crystal; symmetry; system; functional; result
YAuCuSi2; I-4m2; -; DFT (PBEsol); "wavenumber of the lowest-lying optical phonon at the Brillouin zone centre (negative if imaginary) 94.24 1/cm; ρ_ph(300 K) in the ab plane 11.83 μΩ cm; c-axis electron-phonon resistivity at 300 K 13.54 μΩ cm; electron-phonon coupling parameter 0.210; mean free path l_e of conduction electrons at 300 K 16.51 nm"
OsLaSi3; I4mm, tetragonal; under biaxial strain of -3% in the (001) plane, other dimensions fixed; DFT (PBEsol); wavenumber of the lowest-lying optical phonon at the Brillouin zone centre (negative if imaginary) 131.5 1/cm
Al3BP3N; Pmm2, orthorhombic; -; PET-OMat-S (machine-learned potential); wavenumber of the lowest-lying optical phonon at the Brillouin zone centre (negative if imaginary) -569.2 1/cm
ZnHf2N; P63/mmc, hexagonal; at p = 4.5 GPa; PET-OMat-S (machine-learned potential); wavenumber of the lowest-lying optical phonon at the Brillouin zone centre (negative if imaginary) 41.72 1/cm
Zr3Co; Cmcm; +1.5% shear strain between [010] and [001]; DFT (PBEsol); wavenumber of the lowest-lying optical phonon at the Brillouin zone centre (negative if imaginary) 82.07 1/cm
B11 AgTi; P4/nmm, tetragonal; -; HISS; wavenumber of the lowest-lying optical phonon at the Brillouin zone centre (negative if imaginary) 90.54 1/cm
Cd4Be2STe5; P3m1; -; r2SCAN meta-GGA; wavenumber of the lowest-lying optical phonon at the Brillouin zone centre (negative if imaginary) -174.1 1/cm
Ti3N; Cmmm, orthorhombic; -; MACE-MPA-0 (machine-learned potential); wavenumber of the lowest-lying optical phonon at the Brillouin zone centre (negative if imaginary) 124.8 1/cm